rev-vdW-DF2 gives an ordered monolayer of the thiol C7H8S (R-SH → RS* + ½ H2, R = benzyl) on Ru(0001) (clean surface) (Γ = 3.17 molecules nm⁻², 1/cell) (remark: this kind of calculation missed its lab check; such tilts were far too large) a tail tilt angle θ from the surface normal of 63 degrees.

rev-vdW-DF2 predicts that an ordered monolayer of the phosphonic acid C8H19O3P (R-PO(OH)2 → RPO3H* + H*, R = octyl, H* on a surface anion) on bare (0001)-oriented α-Al2O3 substrate (Γ = 2.56 molecules nm⁻², 1/cell) (remark: this kind of calculation missed its lab check; such tilts were far too large; protons moved, so the layer isn't quite the equation's product; includes a rearrangement of the surface) has a tail tilt angle θ from the surface normal of 62 degrees.